Simulation summary

Ca<sub>3</sub>Rh<sub>4</sub>Sb<sub>4</sub> [Immm, No. 71]
functional: r²SCAN
imaginary part of the interband dielectric function at 0.5 eV: 37
imaginary part of the interband dielectric function at 0.75 eV: 27
imaginary part of the interband dielectric function at 1 eV: 22
imaginary part of the interband dielectric function at 1.25 eV: 18
imaginary part of the interband dielectric function at 1.5 eV: 17
imaginary part of the interband dielectric function at 2 eV: 14

BaPd<sub>3</sub>Pt<sub>2</sub> [P6/mmm, No. 191]
functional: r²SCAN
mean atoms-in-molecules (AIM) charge on Ba: 1.34 e
mean atoms-in-molecules (AIM) charge on Pd: -0.14 e
mean atoms-in-molecules (AIM) charge on Pt: -0.46 e

BaTi<sub>3</sub>(BO<sub>3</sub>)<sub>4</sub> [C2, No. 5]
functional: r²SCAN+U
computed E<sub>g</sub>: 0.74 eV

NiAgAu2 [P4/mmm]
functional: r²SCAN
enthalpy of formation: 0.03 eV atom⁻¹

LaCuBr<sub>4</sub> [C2/c, No. 15]
functional: r²SCAN+rVV10
average QTAIM atomic volume of La: 21.1 Å^3
average QTAIM atomic volume of Cu: 14.9 Å^3
average QTAIM atomic volume of Br: 34.4 Å^3

Sc<sub>6</sub>CN<sub>2</sub>S<sub>3</sub> [C2/m, No. 12]
functional: r²SCAN
hyperbolic bandwidth: 0.27 eV
average interband ε₂ between 800 and 2500 nm: 0.67

Ba<sub>2</sub>YCo<sub>2</sub>F<sub>11</sub> [P3<sub>2</sub>, No. 145]
functional: HSE
computed E<sub>g</sub>: 5.04 eV

BaFe(BO<sub>3</sub>)<sub>2</sub> [P-1, No. 2]
functional: r²SCAN+U
Néel temperature: 78 K
T<sub>MF</sub>: 131 K
Weiss temperature: -35 K
width of the magnon spectrum: 23 meV
maximum magnon velocity: 7.5 km s⁻¹
lowest magnon velocity: 1.4 km s⁻¹

CdTe [P6<sub>4</sub>22, No. 181]
functional: r²SCAN+rVV10
main component V<sub>zz</sub> of the EFG tensor at Cd: 7.88 ×10²¹ V/m²
Cd quadrupolar asymmetry parameter η<sub>Q</sub>: 0.38
main component V<sub>zz</sub> of the EFG tensor at Te: -12.1 ×10²¹ V/m²
Te quadrupolar asymmetry parameter η<sub>Q</sub>: 0.62

La<sub>6</sub>MnSb<sub>2</sub> [P-62m, No. 189]
functional: r²SCAN+rVV10
mean atoms-in-molecules (AIM) charge on La: 0.88 e
mean atoms-in-molecules (AIM) charge on Mn: -1.64 e
mean atoms-in-molecules (AIM) charge on Sb: -1.83 e

rock-salt MnTe
functional: r²SCAN+rVV10
shortest Mn–Te distance: 2.90 Å

Ba<sub>2</sub>Sr<sub>5</sub>Ca<sub>4</sub> [C2/m, No. 12]
functional: r²SCAN
shortest Ca–Ca distance: 3.95 Å
shortest Sr–Ca distance: 4.02 Å
shortest Ba–Ca distance: 4.06 Å

CrNb4C2S4 [P2/m]
functional: r²SCAN
average QTAIM atomic volume of Cr: 9.9 Å^3
average QTAIM atomic volume of Nb: 11.8 Å^3
average QTAIM atomic volume of C: 11.9 Å^3
average QTAIM atomic volume of S: 21.1 Å^3

anti-ThCr2Si2-type Er<sub>2</sub>BiO<sub>2</sub> [I4/mmm, No. 139]
functional: r²SCAN
λ at the reflectance dip: 500 nm
reflectance at the dip minimum: 9 %

Ce<sub>4</sub>FeO<sub>10</sub> [P2/c, No. 13]
functional: r²SCAN+U
largest sphere-integrated spin magnetic moment: 3.90 μ_B

YScPdCu [Amm2, No. 38]
functional: r²SCAN
imaginary part of the interband dielectric function at 0.5 eV: 72
imaginary part of the interband dielectric function at 0.75 eV: 63
imaginary part of the interband dielectric function at 1 eV: 35
imaginary part of the interband dielectric function at 1.25 eV: 29
imaginary part of the interband dielectric function at 1.5 eV: 18
imaginary part of the interband dielectric function at 2 eV: 13

Rb2InP [Amm2]
functional: HSE
computed E<sub>g</sub>: 0.69 eV

SrZn<sub>11</sub>Ga [C2/m, No. 12]
functional: r²SCAN
mean atoms-in-molecules (AIM) charge on Sr: 1.28 e
mean atoms-in-molecules (AIM) charge on Zn: -0.09 e
mean atoms-in-molecules (AIM) charge on Ga: -0.25 e

Sc<sub>4</sub>NiIr<sub>2</sub>Zn [R-3m, No. 166]
functional: r²SCAN
DOS at E<sub>F</sub> with SOC: 0.57 per eV per atom
cohesive energy E<sub>c</sub> including the spin-orbit interaction: 5.15 eV atom⁻¹

NaBiCl<sub>4</sub> [C2/c, No. 15]
functional: r²SCAN+rVV10
conduction-band effective mass at 3° from [101]: 1.4 m₀
m<sub>e</sub>* along b: 2.2 m₀
conduction-band effective mass at 9° from [10−1]: 11 m₀

Y<sub>3</sub>SeBr<sub>4</sub>Cl<sub>3</sub> [P3m1, No. 156]
functional: r²SCAN+rVV10
Y 4d PDOS per atom integrated over occupied states: 1.7
Se 4p PDOS per atom integrated over occupied states: 4.6
band center ε_4p − E<sub>VBM</sub> of occupied Se states: -0.36 eV
Br 4p PDOS per atom integrated over occupied states: 5.4
band center ε_4p − E<sub>VBM</sub> of occupied Br states: -1.73 eV
Cl 3p PDOS per atom integrated over occupied states: 5.4

Cu<sub>2</sub>Ga [P-62m, No. 189]
functional: r²SCAN
imaginary part of the interband dielectric function at 0.5 eV: 40
imaginary part of the interband dielectric function at 0.75 eV: 27
imaginary part of the interband dielectric function at 1 eV: 24
imaginary part of the interband dielectric function at 1.25 eV: 19
imaginary part of the interband dielectric function at 1.5 eV: 17
imaginary part of the interband dielectric function at 2 eV: 17

Hf2Co5GaB2 [P4/mbm]
functional: r²SCAN
shortest Co–B distance: 2.08 Å
shortest Hf–B distance: 2.48 Å
shortest Co–Ga distance: 2.52 Å

Pt<sub>5</sub>Ag<sub>3</sub> [Amm2, No. 38]
functional: r²SCAN
shear modulus G: 57.2 GPa
Young modulus: 156 GPa
Poisson ratio: 0.37
density: 17 g cm⁻³
K: 194 GPa
universal anisotropy index A^U: 0.88